| crystal | symmetry | case | functional | remark | result |
|---|---|---|---|---|---|
| tetragonal RuNiAl2 | P4/mmm | - | optB88-vdW | - | density of electronic states g(E) within roughly 0.4 eV on either side of the Fermi level 0.358 states/eV per atom |
| ZrRuP | Pnma | Hf substituting for Zr, 25% Hf | PBEsol | - | density of electronic states g(E) within roughly 0.4 eV on either side of the Fermi level 0.540 states/eV per atom |
| monoclinic CrWMoO9 | P2/m | - | PBEsol | - | density of electronic states g(E) within roughly 0.4 eV on either side of the Fermi level 0.239 states/eV per atom |
| tetragonal Li2Ga2SiGe | P-4m2 | - | optB88-vdW | - | density of electronic states g(E) within roughly 0.4 eV on either side of the Fermi level 0.050 states/eV per atom |
| tetragonal TiWAl6 | P4/mmm | substitutional Hf impurity at the Ti site, 1-in-4 replacement | PBEsol | - | density of electronic states g(E) within roughly 0.4 eV on either side of the Fermi level 0.370 states/eV per atom |
| cubic Hf4Co7Ge6 | Im-3m | substitutional Ti impurity at the Hf site, with 25% titanium | PBEsol | - | density of electronic states g(E) within roughly 0.4 eV on either side of the Fermi level 0.501 states/eV per atom |
| TaNbCN | R3m | - | r2SCAN | - | density of electronic states g(E) within roughly 0.4 eV on either side of the Fermi level 0.283 states/eV per atom |
| germanium | - | - | LDA | - | density of electronic states g(E) within roughly 0.4 eV on either side of the Fermi level 0.038 states/eV per atom |
| tetragonal PtNiSi2 | P4mm | - | PBE | doubtful: the average over energy may be far from the value at the Fermi level itself, and can even change the other way | density of electronic states g(E) within roughly 0.4 eV on either side of the Fermi level 0.245 states/eV per atom |
| BaCr2As2 | I4/mmm | Cs substituting for Ba, 1 in 5 | PBE | - | density of electronic states g(E) within roughly 0.4 eV on either side of the Fermi level 0.663 states/eV per atom; net spin magnetisation per cell 0.001 Bohr magnetons; largest on-site spin moment 2.462 Bohr magnetons |
| hexagonal Ba3N | P63/mcm | substitutional Sr impurity at the Ba site, 1-in-18 replacement | PBE | - | density of electronic states g(E) within roughly 0.4 eV on either side of the Fermi level 0.862 states/eV per atom |
| GdFeO3-type lanthanum titanium trioxide | - | - | PBEsol | - | density of electronic states g(E) within roughly 0.4 eV on either side of the Fermi level 0.428 states/eV per atom |
| hexagonal HfSSe | P-6m2 | - | r2SCAN+rVV10 | doubtful: the average over energy may be far from the value at the Fermi level itself, and can even change the other way | density of electronic states g(E) within roughly 0.4 eV on either side of the Fermi level 0.125 states/eV per atom |
| hexagonal Nb2MoN3 | P-6m2 | substitutional S impurity at the N site (next to 3 Mo and 3 Nb), 1-in-12 replacement | PBE | - | density of electronic states g(E) within roughly 0.4 eV on either side of the Fermi level 0.339 states/eV per atom |
| trigonal ScAgSn | P31m | - | LDA | - | density of electronic states g(E) within roughly 0.4 eV on either side of the Fermi level 0.322 states/eV per atom |
| ThAlPt2 | Cmcm | - | PBEsol | - | density of electronic states g(E) within roughly 0.4 eV on either side of the Fermi level 0.599 states/eV per atom; highest phonon frequency at q = 0 for the cell used in the calculation 307.3 cm⁻¹ |